DFT results

With r2SCAN+rVV10, we obtain for vanadyl phosphate in P4/n, no. 85 (evaluated at temperature T = 300 K) a median speed (heat carriers along the best direction) of 2.7 km/s and a median lifetime (heat carriers along the best direction) of 3.7 ps.

Calculations on F2 O4 Pb2 Se1 in C2/c, no. 15 with r²SCAN (remark: without LO-TO splitting) yield a highest zone-center phonon frequency of 864 cm⁻¹.